We ran TPSS on Cd3ZnHg2O6 (C2/m) (remark: doubtful: it includes the strain energy of another functional's geometry) and found that its ΔH_mix relative to CdHgO2 (R-3m) and CdZnO2 (R-3m) is 54.53 meV per atom.